Computed values

At the r²SCAN+rVV10 level, the reaction Si-O + CH3OH → Si-OCH3 + H-O of one molecule with one Si-O bond in SiO$_2$ glass (for one representative 1.61 Å Si–O bond, attacked Si coordinated by 4 O, leaving O by 2 Si, Si–O–Si angle 158°) (remark: a learned potential made the glass; rough, as the saddle's unstable mode wasn't resolved) shows a zero-point correction to the transition-state energy (relative to the free gas and the empty glass) of 0.05 eV.